Calculated properties

Crystal & Functional & Result \\
\hline
cubic ScAl$_{3}$(110) deposited on hexagonal YGa$_{2}$(10$\bar{1}$1) & r2SCAN+rVV10 & separation work 1.97 J m⁻²; minimum atom–atom distance between film and substrate 2.53 Å; contact potential difference V$_{CPD}$ -0.568 eV \\
monoclinic Cu$_{6}$Sn$_{5}$(100) deposited on cubic TmAu(110) & r2SCAN+rVV10 & separation work 2.16 J m⁻²; minimum atom–atom distance between film and substrate 2.68 Å; contact potential difference V$_{CPD}$ 0.870 eV \\
orthorhombic Mo$_{2}$C(101) deposited on rutile-type IrO$_{2}$(100) & r2SCAN+rVV10 & separation work 3.99 J m⁻²; minimum atom–atom distance between film and substrate 1.90 Å; contact potential difference V$_{CPD}$ -1.90 eV \\
rhombohedral GeTe(11$\bar{2}$0) deposited on hexagonal BeO(11$\bar{2}$0) & r2SCAN+rVV10 & separation work 0.258 J m⁻²; minimum atom–atom distance between film and substrate 3.19 Å; potential step due to the interface dipole -0.0323 eV \\